formula & symmetry & theory & remark & E_f [eV per atom] \\
\hline
tetragonal CsSr₂SbO & P4/mmm, #123 & vdW-DF-C09 & - & -1.62 \\
orthorhombic Mg₃Hf₂ZrPd₆ & Immm, #71 & r2SCAN+SOC & doubtful: it includes the strain energy of another functional's geometry & -0.71 \\